DFT results

We ran HSE06 on ScAgSe₂ [P3m1] and found that its formation energy per atom is -1.30 eV per atom. When Cu₂TeI₅Br [P1] is calculated with r2SCAN+D3(BJ), the volume is 34.1 Å3/atom. We ran HSE06 on Zn2Cd2Se3Te [Pm] and found that its theoretical VBM–CBM gap is 1.12 eV. When SrNb₂Au₂ [I4/mmm] is calculated with AM05, the density of states within about 0.2 eV of the Fermi energy is 1.001 states/eV per atom. We ran r2SCAN on SrOs2O6 [P-31m] (remark: doubtful) and found that its formation energy per atom is -1.60 eV per atom. When MoBr₃ [C2/m] is calculated with PBEsol+DMFT, the theoretical VBM–CBM gap is 1.57 eV. When CdHg₃Te₄ [I-42m] (at a pressure of 3 GPa) is calculated with CHGNet 0.3.0 (machine-learned potential), the volume is 34.4 Å3/atom. We ran HSE06 on ZrHfNiSi₃ [Amm2] and found that its lowest optical phonon frequency at Γ (imaginary shown as negative) is 108.0 1/cm. When HfTa2Al4 [I4/mmm] is calculated with SevenNet-0 (machine-learned potential), the C11 is 176.4 GPa, the C12 is 128.1 GPa, the C13 is 97.15 GPa, the C33 is 153.8 GPa and the C44 is -4.33 GPa. We ran HSEsol on W₂S₃O₃ [C2/m] (remark: doubtful) and found that its theoretical VBM–CBM gap is 0.24 eV. We ran HSEsol on NiPtF₆ [R-3] and found that its maximum spin magnetic moment on a single atom is 1.787 Bohr magnetons. We ran r2SCAN on La₃SnO [Pm-3m] (biaxially strained by +1.6% in the (001) plane, cell otherwise fixed) and found that its density of states within about 0.2 eV of the Fermi energy is 0.987 states/eV per atom, its strain-induced change in total energy is 7.178 meV/atom and its average in-plane stress (tensile positive) is 2.590 GPa. When MgCd₃O₄ [P-43m] (uniaxially strained by +1.5% along [110], zero transverse strain) is calculated with r2SCAN, the lowest optical phonon frequency at Γ (imaginary shown as negative) is 81.37 1/cm. We ran HISS on Ta₄NbWC₃ [P3m1] and found that its volume is 13.4 Å3/atom. When YSc₆InN₈ [Cmmm] is calculated with PBEsol, the formation energy per atom is -1.72 eV per atom. We ran PBEsol on Zr₂TiCu [P4/mmm] and found that its lowest optical phonon frequency at Γ (imaginary shown as negative) is 115.6 1/cm, its phonon-limited in-plane resistivity ρab at 300 K is 31.99 micro-ohm cm, its c-axis ρe-ph at 300 K is 66.22 micro-ohm cm, its electron-phonon interaction constant lambda is 0.471 and its electron mean free path λ (300 K) is 3.896 nm.